InSb$_2$Se [P2$_1$/m, #11]
functional: r2SCAN+rVV10
states at the Fermi level per eV per atom of its element (In 5s): 0.11
states at the Fermi level per eV per atom of its element (In 5p): 0.079
states at the Fermi level per eV per atom of its element (Sb 5s): 0.033
states at the Fermi level per eV per atom of its element (Sb 5p): 0.21
states at the Fermi level per eV per atom of its element (Se 4p): 0.17

OsNa$_2$K$_2$O$_6$ [C2/m, #12]
functional: r2SCAN+SOC
valence spin splitting: 0.00 meV
valence spin splitting coefficient α: 0.00 eV Å
conduction spin splitting: 0.00 meV
conduction spin splitting coefficient α: 0.00 eV Å

Sn$_8$RhSr$_2$ [P4/mmm, #123]
functional: r²SCAN
permittivity at 633 nm (ε1): -19
permittivity at 633 nm (ε2): 26

La$_4$Si$_2$O$_7$Se$_3$ [I4$_1$/amd, #141]
functional: r²SCAN
hole mass (in the ab plane): 1.7 m_e
hole mass (along c): 1.2 m_e

WRh5 [Cmmm]
functional: r²SCAN
elastic constant (C44): 191 GPa
elastic constant (C55): 211 GPa
elastic constant (C66): 189 GPa

AgGdSrS$_3$ [C2/m, #12]
functional: r²SCAN
mean Bader charge (Ag): 0.36 e
mean Bader charge (Sr): 1.55 e
mean Bader charge (Gd): 1.93 e
mean Bader charge (S): -1.28 e

Y3InSe6 [Cmc21]
functional: r2SCAN+rVV10 shifted to the HSE06 gap
refractive index at long wavelengths: 2.64
electronic permittivity: 6.96
refractive index at 589 nm: 2.87
birefringence at long wavelengths: 0.101
birefringence at 589 nm: 0.123
onset of direct absorption at 1 per μm: 2.65 eV

Ca3CoN3 [P63/m]
functional: r²SCAN
bulk over shear modulus: 1.64
longitudinal sound speed: 6.79 km/s
transverse sound speed: 3.94 km/s
mean sound speed: 4.37 km/s
Debye temperature: 519 K
minimum lattice thermal conductivity: 1.3 W/(m K)